MACE-MPA-0 (machine-learned potential) run on GaAl₄As₄Sb (Imm2), +1.5% biaxial strain in the (001) plane finished: strain energy = 2.716 meV per atom, average in-plane normal stress (+ tensile, − compressive) = 1.157 GPa
PBEsol run on Pt6CdAl (P4/mmm), on the lattice of Pt6InAl finished: D(E) averaged from about 0.2 eV below to about 0.2 eV above EF = 0.789 states/eV per atom, Voigt–Reuss–Hill shear modulus = 75.02 GPa, modulus of elasticity (Hill average) = 203.1 GPa, C11 = 292.0 GPa, C12 = 207.1 GPa, C13 = 195.8 GPa